compound	space group	system	functional	remark	average electron effective mass [m_e]
Si2H2Cl4	P21/c	+1.5% uniaxial strain along [001]	LAK	doubtful	1.83
hexagonal boron nitride	-	uniaxial strain ε = -3.6% along [1-100]	LDA	-	0.51